First-principles data

According to r2SCAN+rVV10, the etch step XeF2(g) → 2 F (each on 1 Si) + Xe (near the surface, with no covalent bond to it) (XeF2 breaking its Xe-F bond) on unpassivated (100) surface of silicon with p(2×2)-ordered asymmetric dimers (1.18 nm² cell) (remark: not checked against measurements; no saddle was found) has a forward barrier from the starting geometry of the path of 0.00 eV.
At the ωB97M-V//r2SCAN+rVV10 level, the reaction O-H* + Ru(cymene)(chd) → O-Ru(cymene)(chd·H)* (Ru(cymene)(chd) = (1,3-cyclohexadiene)(p-cymene)ruthenium) on amorphous SiO2 surface with an OH density of 4.1 nm⁻² (1.45 nm² cell) (remark: r2SCAN+rVV10 missed its lab check on barriers; a lower path may exist; one patch of a glass that a learned potential made; the saddle may be that of another motion; the slab has a lower form) shows a surface reaction barrier starting from the adsorbed state of 0.65 eV and a TS energy relative to separated reactants of -0.75 eV.